Simulation summary

* Ba$_{2}$H$_{2}$AtCl [P4mm, no. 99]: PBEsol0 (remark: doubtful: it includes the strain energy of another functional's geometry) excess enthalpy over a mechanical mixture of P4/nmm BaHAt and P4/nmm BaHCl 28.78 meV atom⁻¹